Calculated properties

[DD-RSH-CAM] ZnSe (P3m1): calculated band gap = 3.03 eV [lab value: ZnSe (cubic (Td)): band gap 2.82 eV (single crystal, direct)]
[DFT (PBEsol)] InSn (P4/mmm, No. 123), at 3 GPa: volume = 24.8 Å³ per atom
[rVV10] CoFI (P2_1/m, No. 11): net magnetic moment = 0.98 μB per atom
[hybrid DFT (HSE06)] V5Cr (Cmmm, No. 65) (remark: doubtful: it relaxed to a cell whose proportions differ from the given one's by over 8%): volume = 12.7 Å³ per atom
[HISS] dinickel boride (I4/mcm, No. 140), +2.4% uniaxial strain along [001], other dimensions held: lowest optical phonon at the zone centre (negative if imaginary) = 118.0 cm⁻¹
[DFT (PBEsol)] Zr4BN3 (Pm-3m, No. 221): formation energy = -1.63 eV per atom
[DFT (r2SCAN)] La2AgAuO6 (Pm, No. 6): mean electronic relative permittivity = 5.782, long-wavelength refractive index (mean over directions) = 2.405
[optB86b-vdW] Li2Al2SeTe3 (P3m1, No. 156): density of states within about 0.2 eV of the Fermi level = 0.959 states/eV per atom
[DFT (r2SCAN)] Hf2GaN (P6_3/mmc, No. 194), +1.5% uniaxial strain along [1-100], other dimensions held: energy relative to the unstrained cell = 3.278 meV/atom, uniaxial stress, positive in tension = 4.504 GPa
[PET-OMAD-S (machine-learned potential)] ScZnPO (P4/nmm): volume = 14.4 Å³ per atom
[hybrid DFT (HSE06)] mercuric sulfate (Pmn2_1, No. 31): calculated smallest direct gap = 3.702 eV
[DFT (r2SCAN)] CaAuInGa (C2/m, No. 12), at 3 GPa: volume = 20.7 Å³ per atom
[PET-OMat-S+D3(BJ) (machine-learned potential)] Ti2Ge5C7 (R3m, No. 160): formation energy = 0.26 eV per atom
[rVV10] BaBi2O4 (C2/m, No. 12), +2.4% biaxial strain in the (100) plane, other dimensions held (remark: without LO-TO splitting): highest zone-center phonon frequency = 616 cm⁻¹
[MACE-MPA-0 (machine-learned potential)] Tl2MnSnS4 (I-42m, No. 121): volume = 26.8 Å³ per atom
[TM] CaZn2SiAs (I4mm): density of states within about 0.2 eV of the Fermi level = 0.297 states/eV per atom